Simulation summary

Formula	Symmetry	Case	measured	Theory	Calculated bandgap [eV]
Ta$_2$N (ditantalum nitride)	I4$_1$/amd, tetragonal	non-spin-polarized	Ta2N (phase not stated): band gap 0 eV (metallic, no gap)	r2SCAN	0.00